According to r2SCAN, Y₂ScMg₃ (space group #123) has a mean net atomic charge of Y from Bader analysis of 1.00 e, a mean net atomic charge of Sc from Bader analysis of 0.88 e and a mean net atomic charge of Mg from Bader analysis of -0.96 e.
At the r2SCAN+rVV10 level, IrSb₃S₆ (space group #11) shows a mean net atomic charge of Ir from Bader analysis of 0.58 e, a mean net atomic charge of Sb from Bader analysis of 1.24 e and a mean net atomic charge of S from Bader analysis of -0.71 e.
According to r2SCAN, KTaB2O6 (space group Pmn21) has a mean net atomic charge of K from Bader analysis of 0.91 e, a mean net atomic charge of Ta from Bader analysis of 3.10 e, a mean net atomic charge of B from Bader analysis of 2.43 e and a mean net atomic charge of O from Bader analysis of -1.48 e.
At the r2SCAN level, LaMnIrSi₂ (space group #119) shows a mean net atomic charge of La from Bader analysis of 1.51 e, a mean net atomic charge of Mn from Bader analysis of 0.54 e, a mean net atomic charge of Ir from Bader analysis of -1.61 e and a mean net atomic charge of Si from Bader analysis of -0.22 e.